Simulation summary

crystal	symmetry	system	functional	remark	result
gaseous acetaldehyde (MeCHO)	-	C atom (bonded to 3 H and C), isolated-molecule calculation	CCSD(T) with a fixed core hole on r2SCAN+rVV10 geometries	-	C 1s chemical shift referenced to the carbon atom bonded to 4 H in the free CH4 molecule 0.58 eV
the reaction SiHCl3* → SiHCl2* + Cl* on Si-terminated CoSi2(111) precovered with 1.3 iPr-amd per nm²	-	1.49 nm² cell, iPr-amd: N,N'-diisopropylacetamidinate	harmonic transition-state theory on optB88-vdW//rev-vdW-DF2	the same calculation in rev-vdW-DF2 missed its lab check on clean surfaces' barriers	log10 of the forward rate constant in s⁻¹ at 200 °C 1.5; log10 of the forward rate constant in s⁻¹ at 300 °C 3.3; log10 of the forward rate constant in s⁻¹ at 400 °C 4.6; log10 of the site-normalized backward rate constant in s⁻¹ at unit coverages, 300 °C -3.9; log10 of the reactive sticking coefficient at 300 °C, neglecting site blocking by the layer -8.1
gaseous Sn(OH)(iPr-amd)	-	name: (N,N'-diisopropylacetamidinato)(hydroxo)tin	ωB97X-D3(BJ)	-	r(Sn-O) 1.997 angstrom; central atom–ligand distance d(Sn–N) 2.239 angstrom; N–Sn–N valence angle 59 deg; N–Sn–O angle 95 deg
amorphous In-Ga-Zn oxide (In:Ga:Zn = 4:1:1)	-	O atom (of a hydroxyl; neighbours In at 2.09 Å (which has 5 O), In at 2.28 Å (6 O), In at 2.41 Å (6 O); H at 0.972 Å; 0.97 Å from the defect) at interstitial H (charge +1; as a hydroxyl; nearest metals In at 2.5 Å, In at 2.5 Å, In at 2.8 Å, In at 3.0 Å and In at 3.3 Å), 1 eV broadening, energy scale calibrated to ZnO's measured peak	LAK with a full core hole on r2SCAN geometries	not checked against measurements; a learned potential made the glass	O K-edge XAS peak cross-section (1st of 2 peaks) 1.45 Mb; O K-edge XAS peak cross-section (peak 2 of 2) 0.70 Mb
CHOH(a) → COH(a) + H(a) on the Ir(100) facet	-	-	harmonic transition-state theory on optB88-vdW//rev-vdW-DF2	the same calculation in rev-vdW-DF2 missed its lab check on barriers	log10 of the forward rate constant in s⁻¹ at 200 °C 7.8; log10 of the forward rate constant in s⁻¹ at 300 °C 8.7; log10 of the forward rate constant in s⁻¹ at 400 °C 9.4; log10 of the site-normalized backward rate constant in s⁻¹ at unit coverages, 300 °C 2.8
cubic NiAl	Pm-3m	Re diffusion via vacancies, replacing aluminum, with an aluminum-site vacancy as its partner	PBEsol on r2SCAN geometries	the same calculation in r2SCAN missed its lab check; an upper bound	activation energy for diffusion with a frozen-in vacancy concentration 2.00 eV
amorphous HfO2 with 6.7 F per nm²	-	Mo atom (bonded to 6 C) of intact adsorbed Mo(CO)6, coverage 0.84 per nm²	HSE06 ΔSCF on r2SCAN+rVV10 geometries	its lab check passed, but had no case like this; one small patch, and a learned potential made the glass; the surface is metastable, as it has a lower form; its calibration, in a metal, may not carry over; less sure for a transition metal in a compound	Mo 3d5/2 core ionization energy (relative to the vacuum level of the surface with no adsorbate, calibrated using one experimental peak) 234.82 eV
BN	F-43m	Si on B's site next to a vacancy of B, charge -2, atom: N with 2 B at 1.46 Å and 1 Si at 1.61 Å, 1.6 Å from the defect	r2SCAN ΔSCF	such values missed their lab check	N 1s BE shift vs. pristine crystal -3.11 eV; N 1s initial-state CLS vs. defect-free bulk -3.32 eV; ΔEB(N 1s) due to final-state effects (vs. the pristine host) 0.21 eV
reaction of Si(OH)3-OH with H3PO4 in water that breaks the Si-O bond	-	cluster-continuum, 1 added explicit waters, etchant at 1 M, addition–elimination via an adduct	ωB97M-V/SMD//B3LYP-D4	this method missed its lab check	ΔG of the reactant complex vs. separated reactants (25 °C) 10.5 kJ mol⁻¹; Gibbs free energy of the first intermediate (adduct) relative to the separated reactants at 25 °C 54.3 kJ mol⁻¹; Gibbs free energy of the second transition state (H transfer) relative to the separated reactants at 25 °C 56.3 kJ mol⁻¹; second-intermediate free energy referenced to the free reactants (adduct, 25 °C) 32.4 kJ mol⁻¹; G(TS3, Si-O breaking) − ΣG(isolated reactants) at 25 °C 33.9 kJ mol⁻¹; Gibbs free energy of the product complex relative to the separated reactants at 25 °C 9.7 kJ mol⁻¹
indium gallium oxide (amorphous, 1 In per 2 Ga)	-	Ga atom (bonded to 5 O; 3.39 Å from the defect) at an O vacancy (charge 0; the missing O was bonded to 2 In and 1 Ga; nearest metals Ga at 1.5 Å, In at 1.8 Å, In at 2.3 Å, Ga at 3.4 Å and Ga at 3.4 Å)	HSE06 on r2SCAN geometries	such values missed their lab check; a learned potential made the glass	nuclear quadrupole coupling constant C_Q of ⁷¹Ga 23.2 MHz
luzonite Ga0.75Al0.25As	-	Si_i, chemically ordered alloy	r2SCAN	the guest may have taken a host atom's site	Si–As nearest-neighbour bond length for charge +4 2.37 angstrom
surface dissociation step CHC* + * → C2* + H* on Si/Ti-terminated Ti5Si3(0001)	-	-	r2SCAN+rVV10//rev-vdW-DF2	the same calculation in rev-vdW-DF2 missed its lab check; run without spin, with rev-vdW-DF2's change with spin added; the program warned about an electronic state	barrier height from the adsorbed reactant to the transition state 1.36 eV
Si(110) with one Si-H bond per outermost atom, of which 4.8 per nm² are converted to Si-F	-	recoil ejection of SiF from the surface, SiF group with 3 Si–Si bonds to the solid and its Si at 1.29 Å below the outermost atom, launched as a whole along the outward normal, 1.25 nm² surface cell, T = 0 K	r2SCAN molecular dynamics	not checked against measurements	estimated outward kinetic energy Ek retained by SiF after ejection by a recoil of 9.502 eV 0.24 eV
zinc-blende ZnS	F-43m	S_Zn, ground-state configuration in each charge state	HSE06	not checked against measurements	thermodynamic transition level ε(0/-1) relative to the valence band maximum at a hydrostatic volumetric strain of -1.5% 1.996 eV; thermodynamic transition level ε(0/-1) relative to the valence band maximum at a hydrostatic volumetric strain of +1.5% 1.983 eV; thermodynamic transition level 0/-1 above the valence band edge for -2% biaxial strain on (001), in the most stable defect orientation 2.033 eV; thermodynamic transition level 0/-1 above the valence band edge for +2% biaxial strain on (001), in the most stable defect orientation 1.919 eV; (0/-1) charge transition level above the VBM at -1% strain under uniaxial stress along [110], most favorable defect orientation 2.004 eV; (0/-1) charge transition level above the VBM at +1% strain under uniaxial stress along [110], most favorable defect orientation 1.953 eV
amorphous In-Ga-Zn oxide (In:Ga:Zn = 1:3:6)	-	O vacancy holding one H (charge 0; as H on metal; the missing O was bonded to 1 In, 1 Ga and 1 Zn; nearest metals Ga at 2.1 Å, Zn at 2.2 Å, In at 2.2 Å, Zn at 3.3 Å and Zn at 3.5 Å)	HSE06 on r2SCAN geometries	not checked against measurements; a learned potential made the glass; it may ionize in a larger cell; this form is never the stable one in HSE06	second-moment width √M2 of the full In, Ga and H ESR hyperfine envelope 158.1 mT; root-mean-square width of the entire electron spin resonance spectrum arising from indium, gallium and hydrogen hyperfine interactions (neglecting the nucleus that broadens it most) 19.9 mT; fractional spin participation ratio in a supercell of approximately 150 atoms 0.020
hexagonal Os	P63/mmc	under uniaxial tension along [2-1-10], all other stress components relaxed	r2SCAN	this method missed its lab check	theoretical tensile strength, taken at the first true-stress peak 40.5 GPa; theoretical strength as a fraction of the modulus of elasticity E 0.059